First-principles data

V_K⁰ in K₂MgCoH₆ (P3̄, no. 147) (30-atom cell) was studied in PBEsol, where its DOS within ~0.4 eV of EF equals 0.226 states/eV per atom.
Within BEEF-vdW, CaLa₃Se₄ (Pm3̄m, no. 221) is found to have a DOS within ~0.4 eV of EF of 0.643 states/eV per atom.
Cl_F in SrCuF₄ (I4/mcm, no. 140) (1 in 16) was studied in r2SCAN, where its total spin moment ms of the cell equals 4 Bohr magnetons and its maximum atom-resolved spin moment equals 0.785 Bohr magnetons.
V_Se⁰ in AsSeCl (C2/m, no. 12) (36-atom cell) was studied in r2SCAN-L, where its calculated largest energy gap near the Fermi level equals 1.309 eV and its calculated HOMO-LUMO energy gap ΔEHL equals 1.309 eV.
In₂Ga₄Te₃SSe₂ (Cm, no. 8) was studied in LDA, where its calculated band-gap energy equals 1.01 eV.
Cu₂MnZrS₄ (Fmm2, no. 42) was studied in HSE06, where its calculated largest energy gap near the Fermi level equals 2.328 eV, its calculated HOMO-LUMO energy gap ΔEHL equals 2.328 eV and its maximum atom-resolved spin moment equals 4.343 Bohr magnetons.
SrRhNiGa₂ (I4̄m2, no. 119) was studied in r2SCAN, where its DOS within ~0.2 eV of EF equals 0.366 states/eV per atom.
Within PBEsol, the (001) surface of AuIn (Cmcm) (10.7 Å film) is found to have a DOS within ~0.2 eV of EF of 0.392 states/eV per atom.